1. Rb2AgCl2F2 (space group I4/mmm): DFT (r2SCAN) EFG tensor eigenvalue Vzz for Cl 13.5 ×10²¹ V/m², chlorine electric field gradient (EFG) asymmetry parameter 0.00, unsigned quadrupole coupling constant (QCC) of Cl 26.7 MHz, highest nuclear quadrupole resonance frequency of chlorine 13.3 MHz, EFG tensor eigenvalue Vzz for F 12.6 ×10²¹ V/m², fluorine electric field gradient (EFG) asymmetry parameter 0.11
2. γ-ZrNiH3: DFT (r2SCAN) ΔHf -0.5 eV per atom
3. MoRu3 (space group Pmmn): DFT (r2SCAN) plasma frequency 4.12 eV, r.m.s. Fermi speed 3.31 ×10⁵ m/s, ρ0λ product 10.5 ×10⁻¹⁶ Ω m², minimum plasma frequency 3.75 eV, largest intraband plasma frequency 4.37 eV, resistivity–mean free path product along the best axis 9.64 ×10⁻¹⁶ Ω m²
4. Ca4Y3ScTe8 (space group R-3m): r2SCAN+rVV10 μ_0M_s 0.005 T, spin polarization P at the Fermi energy 2 %
5. Hf5Fe4Pt (space group P4/mmm): DFT (r2SCAN) electronic density of states N(EF) with SO coupling 0.45 per eV per atom, cohesive energy with SOC 5.70 eV per atom
6. Y2Pt3AgGa4 (space group P-4m2): DFT (r2SCAN) electronic density of states N(EF) with SO coupling 0.49 per eV per atom
7. Pa9O2N14 (space group P-3): DFT (r2SCAN) colour parameter L* 64, redness (a*) -1, CIELAB b* (+ yellow, − blue) -7, C* value in CIELAB color space 8
8. GdYbRh2B2N2 (space group P4mm): DFT (r2SCAN) avg. Bader charge (Gd) 1.86 e, avg. Bader charge (Yb) 1.69 e, avg. Bader charge (Rh) -0.53 e, avg. Bader charge (B) 0.81 e, avg. Bader charge (N) -2.06 e